Calculations on CH2CH2OH adsorbed on Ir(111) precovered with 7.8 CO per nm² (1.03 nm² cell) with optB88-vdW//rev-vdW-DF2 (remark: the same calculation in rev-vdW-DF2 missed its lab check on clean surfaces; the layer rearranges into a higher form than its reference, and a lower one may exist) yield a formation energy referenced to gas-phase CH₄, H₂O and H₂ of 1.84 eV and a shift in adsorption energy vs. the clean surface (positive if weaker) of 0.71 eV.